Computed values

precursor complex in the gas-phase ligand metathesis of IrHF5 with SiH4 giving IrH2F4 and SiH3F, quartet spin state by ωB97M-V//ωB97X-D3(BJ) (remark: not checked against measurements; strong spin-orbit coupling is left out) => enthalpy relative to the separated reactants at 298 K -2.5 kJ mol⁻¹
a-In2O3, H atom (neighbours In at 1.92 Å (which has 5 O), In at 2.11 Å (5 O); nearest O at 2.65 and 2.67 Å) at an O vacancy holding one H (charge 0; as H on metal; the missing O was bonded to 4 In; nearest metals In at 2.4 Å, In at 2.5 Å, In at 2.5 Å, In at 2.5 Å and In at 2.6 Å) by r2SCAN meta-GGA (remark: not checked against measurements; a learned potential made the glass; it may ionize in a larger cell; this form is never the stable one in HSE06) => ¹H isotropic hyperfine parameter a 89 MHz, principal value of A(¹H) with the smallest magnitude 86.7 MHz, principal hyperfine parameter A_ii of ¹H (second largest in magnitude) 87.2 MHz, ¹H hyperfine coupling tensor principal component (largest in magnitude) 93.2 MHz
Ru(0001), with a quarter layer of O in hcp hollows (2×2), band of the Ru-O stretch of O bonded to three Ru and Ti (the lower in wavenumber of 2 such; 2 modes per cell) at the reacting site after the step Ti(NMe2)4 → Ti(NMe2)3* + NMe2*, 1.0 nm² cell by rev-vdW-DF2 (remark: the product may have lower forms) => mean internuclear distance r of the bonds taking part in the stretch 2.096 angstrom
clean β-Ga2O3 (010) surface, ordered monolayer of the amine C6H7N (R-NH2 → RNH2*, R = phenyl), molecules packed at 2.91 per nm², 2 to a cell by BEEF-vdW on rev-vdW-DF2 geometries (remark: this kind of calculation missed its lab check; such changes were mostly too negative) => Φ_coated − Φ_uncoated (step in E_vac at zero band bending) -1.46 eV
the reaction SiH(CH3)3* → Si(CH3)3* + H* on Mo(110) precovered with 10.7 O per nm², 1.12 nm² cell by r²SCAN+rVV10//rev-vdW-DF2 (remark: the same calculation in rev-vdW-DF2 missed its lab check on clean surfaces' barriers; the layer has a lower arrangement that the search missed; the barrier may be too high, as the path starts above the reactants' lowest state; the saddle has no imaginary mode on a rigid slab; the clean surface's value is doubtful; it binds differently on the clean surface) => coverage-induced shift of the transition-state energy from its clean-surface value, both relative to the gas phase 0.02 eV
pristine β-Si3N4(10-10), Zr atom (in Cl2Zr; bonded to 2 Cl, and to 3 N of the surface) of reacted ZrCl4 (split into Cl2Zr (on N and Si) and 2 × Cl (on Si)), at a coverage of 0.76/nm² by r²SCAN ΔSCF on r²SCAN+rVV10 geometries (remark: its lab check passed, but had no case like this; its calibration, in a metal, may not carry over; other products may be lower; less sure, as electrons probably drifted into a level that the hole pulls down; less sure for a transition metal in a compound) => Zr 3d5/2 binding energy (referenced to the vacuum level of the adsorbate-free surface, calibrated to one measured line) 187.54 eV
cubic GaAs, Si-for-As substitution neighboring an O-for-As substitution, charge -1, spin 1/2, about C1 symmetry, nucleus: Ga with 3 As at 2.46 to 2.47 Å, with the most spin by PBEsol on HSE06 geometries (remark: this charge is never the stable one; the isotropic part lacks core polarization) => ⁶⁹Ga isotropic hyperfine coupling 1292 MHz, dipolar hyperfine coupling T(⁶⁹Ga) (A∥ = A_iso + 2T) 59.0 MHz
rutile TiO2 (P42/mnm), Pd on Ti's site, charge +1, spin 1/2, about C1 symmetry, nucleus: Pd with 6 O at 1.94 to 1.98 Å, part of the defect, 1.94 Å from the atom with the most spin by r²SCAN on HSE06 geometries (remark: a lower, rearranged state exists) => spin density integrated over the atom's Voronoi cell 0.127 electrons
bilayer of GaSe-type GaInS2 (S-Ga-In-S from the bottom) on GaSe in AbbA CaaC stacking, stacking listed bottom to top, anions in uppercase, layers strained to a common in-plane lattice constant by rev-vdW-DF2 (remark: not checked against measurements) => vacuum-aligned VBM (upper-side vacuum) -6.179 eV, E_C − E_vac,top -4.945 eV
hydrogen-passivated Si(100)-2×1 surface with one hydrogen atom on each dimer atom, etch step (*Si)2(*SiH)Si• + Cl2(g) → (*Si)2(*SiH)SiCl + Cl(g) (the dangling bond taking Cl from Cl2), simulation cell of 1.18 nm² by r²SCAN+rVV10 (remark: not checked against measurements; other bonds change too) => E_des of the gaseous product 1.89 eV
an O vacancy in amorphous Ga-Sn-Zn oxide (Ga:Sn:Zn = 1:2:4) by HSE06 hybrid DFT (remark: a learned potential made the glass; probably too shallow; leaves out levels buried in the valence band; some of its traps are shallow in r2SCAN, and may ionise in a larger cell) => σ of the occupied KS defect level over sites, charge 0 0.35 eV
the aqueous cleavage of the Si-O bond of Si(OH)3-OSi(NH2)3 (a cluster model of silicon oxynitride) by OH⁻, 3 further explicit waters, etchant at 1 mol/L, associative path by LC-ωPBE-D3(BJ)/SMD//B3LYP-D4 (remark: this method missed its lab check; the change with temperature is unreliable) => log10 of the per-bond transition state theory rate in s⁻¹ at 80 °C in 1 M etchant 3.1